Si(100)-(2×1), with one H on each dimer atom, etch step (*Ge)2(*SiH)SiF + HF(g) → (*Ge)(*SiH)SiF2 + *GeH (HF breaking the Si-Ge back bond; Ge in place of two of the site's Si neighbours), 1.18 nm² cell by r²SCAN+rVV10 => interatomic Si-F distance in the activated complex (bond made by the reaction) 1.94 Å, interatomic Ge-H distance in the activated complex (bond made by the reaction) 1.94 Å, r(F-H) at the TS, bond broken 1.06 Å, r(Si-Ge) at the TS, bond broken 2.80 Å, ν_imag of the transition state (lower bound) 413 1/cm
amorphous SiO2 with 4.1 Si-CH3 per nm², etch step (*O)3Si(CH3) + HF(g) + H2O(g) → (*O)2SiF(CH3) + *OH + H2O(g) (HF breaking the Si-O back bond, with H2O as the proton's relay), at the Si that starts bonded to O at 1.62, O at 1.64, O at 1.67 and C at 1.85 Å, whose 1.62 Å bond breaks, 1.45 nm² cell by r²SCAN+rVV10 (remark: one patch of a glass that a learned potential made; one site of one small amorphous model) => Si-F distance at the transition state (a bond that the reaction forms) 1.85 Å, O-H distance at the transition state (a bond that the reaction forms, shorter of two) 1.05 Å, O-H distance at the transition state (a bond that the reaction forms, longer of two) 1.34 Å, scissile F–H bond length in the transition structure 1.41 Å, scissile O–H bond length in the transition structure 1.12 Å, scissile Si–O bond length in the transition structure 1.74 Å